{"compound": "N penetration into Ru(10-11)", "system": "θ_N = 1.5 atoms/nm², lowest surface minimum → lowest subsurface minimum ≤ 2.15 Å deep", "method": "RPBE on rescaled rev-vdW-DF2 geometries", "remark": "the same calculation in rev-vdW-DF2 missed its lab check", "overall activation energy (no ZPE) [eV]": 2.22}